Computed values

rhombohedral Al6InP7 (space group R3m) by PET-OMat-S+D3(BJ) (machine-learned potential) (remark: without LO-TO splitting) → maximum zone-center phonon frequency (no LO-TO splitting) 479 cm^-1
orthorhombic AsP2Ta3 (space group Fdd2) by PBEsol → Debye temperature from elastic wave velocities 416.4 K